Computed values

formula & space group & theory & VB1–VB2 splitting [eV] \\
\hline
LaLiCsCl5 & C2/c, monoclinic & r²SCAN+rVV10 & 0.00 \\
AlBa3Sb3 & Cmce, orthorhombic & r²SCAN+rVV10 & 0.00 \\
Cs3PbCd2Br9 & P-3m1 & r²SCAN+rVV10 & 0.86 \\
TaTlS3 & Pnma, orthorhombic & r²SCAN & 0.06 \\
Li2NaSbCl8 & P-1, triclinic & r²SCAN+rVV10 & 0.01 \\
InYSrBr6 & P-31c, trigonal & r²SCAN+rVV10 & 0.41 \\
CuGeON & Pmc21, orthorhombic & r²SCAN & 0.85 \\
C11H9ClN2O2 & P-1, triclinic & r²SCAN+rVV10 & 0.01 \\
Ba2K14O9 & P-3, trigonal & r²SCAN & 0.00 \\
GaGeSe3 & P-31m, trigonal & r²SCAN+rVV10 & 0.16 \\
calcium selenite & P21/c, monoclinic & r²SCAN & 0.00 \\
K2[B(OH)3](C2O4) & Pnma, orthorhombic & r²SCAN+rVV10 & 0.00 \\
C12H14N2O4Zn & P-1, triclinic & r²SCAN+rVV10 & 0.14 \\
CeSrNa2O4 & P2/m, monoclinic & r²SCAN & 0.26 \\
Ga2Mg3Br8 & C2/m, monoclinic & r²SCAN+rVV10 & 0.30 \\
SrCeAg2F8 & Pmmm & r²SCAN & 0.13 \\
CsPbHoBr6 & P312 & r²SCAN+rVV10 & 0.55 \\
ThLiKBr6 & P-31c, trigonal & r²SCAN+rVV10 & 0.00 \\
C15H12ClN3O & P-1, triclinic & r²SCAN+rVV10 & 0.01 \\
K3TeS2 & P-62m, hexagonal & r²SCAN+rVV10 & 0.00 \\
Ga2HfCl6 & P-31m & r²SCAN+rVV10 & 0.74 \\
ZnIn2Te4 & I-42m & r²SCAN+rVV10 & 0.00 \\
Tm4Si2O7S3 & I41/amd, tetragonal & r²SCAN & 0.08 \\
C10H10Cl2N2O8 & P21/c, monoclinic & r²SCAN+rVV10 & 0.00 \\